* yttrium metaborate (YB₃O₆) (Ibam): derived from r2SCAN and from diffusion Monte Carlo on cohesion (with LDA's fixed nodes) E_coh/V (DMC) 0.715 eV/Å³